DFT results

Crystal, Space group, Case, Theory, Result
Ta2Hf2C3N, Pmmm, "Va_Hf^0 (next to 4 C and 2 N), 32 atoms per supercell", HISS, electronic density of states near the Fermi level (within about 0.4 eV) 0.140 states/eV per atom
ordered Hf1.5Zr0.5TaWSi2, Pm, -, PBEsol, electronic density of states near the Fermi level (within about 0.4 eV) 0.281 states/eV per atom; enthalpy of mixing ΔH_mix from the Pmn21 end members Hf2TaWSi2 and Zr2TaWSi2 0.074 meV/atom
CrW2MoTa2N6, C2/m, -, PBEsol, electronic density of states near the Fermi level (within about 0.4 eV) 0.419 states/eV per atom; enthalpy of mixing ΔH_mix from the C2/m end members Ta2Mo3CrN6 and Ta2W3CrN6 2.711 meV/atom
SrSb2, P2_1/m, -, r2SCAN-L, electronic density of states near the Fermi level (within about 0.4 eV) 0.240 states/eV per atom
Hf2Mg3, R-3m, -, LDA, electronic density of states near the Fermi level (within about 0.4 eV) 0.680 states/eV per atom
Sc12FeRu17Sn6, P-31m, -, HSE06, electronic density of states near the Fermi level (within about 0.4 eV) 0.404 states/eV per atom; spin polarization near the Fermi level -1.89 %; max. atomic spin moment ms 3.166 Bohr magnetons
Mo, Im-3m, "Ag substituting for Mo, 1 in 32", LDA, electronic density of states near the Fermi level (within about 0.4 eV) 0.694 states/eV per atom
Al5Ir4Ta, P4/mmm, "Nb_Ta, substitution level 1/4", HSE12s, electronic density of states near the Fermi level (within about 0.4 eV) 0.179 states/eV per atom
CuIr2Ta, P4/mmm, "Mo_Ta, substitution level 1/8", r²SCAN, electronic density of states near the Fermi level (within about 0.4 eV) 0.385 states/eV per atom
Pt3ZrS2Se6, P3m1, "Li_i^0, 36 atoms per supercell", MS1, electronic density of states near the Fermi level (within about 0.4 eV) 0.256 states/eV per atom
ordered VW0.5Mo0.5Si4, P2/m, -, r²SCAN, electronic density of states near the Fermi level (within about 0.4 eV) 0.309 states/eV per atom
Cu3SbSe4, I-42m, -, r²SCAN, electronic density of states near the Fermi level (within about 0.4 eV) 0.338 states/eV per atom
Pa3P4, I-43d, "Va_P^0, 28 atoms per supercell", PBEsol, electronic density of states near the Fermi level (within about 0.4 eV) 1.427 states/eV per atom
TaS2, R-3m, "Ag_Ta, substitution level 1/8", LDA, electronic density of states near the Fermi level (within about 0.4 eV) 0.461 states/eV per atom
PrCsS2, P6_3/mmc, -, PBEsol, electronic density of states near the Fermi level (within about 0.4 eV) 1.390 states/eV per atom; spin polarization near the Fermi level 99.94 %; max. atomic spin moment ms 1.982 Bohr magnetons
Ga3AgPt4Ca2, P-4m2, "Al_Ga (5-fold site), substitution level 1/12", r²SCAN, electronic density of states near the Fermi level (within about 0.4 eV) 0.344 states/eV per atom